Computed values

Sn at the Ta position ($\mathrm{Sn_{Ta}}$) in TaPd$_{2}$ (Immm, no. 71) (1/9 substitution) was studied in DFT (r2SCAN), where its ΔE$_{sub}$ equals 0.44 eV.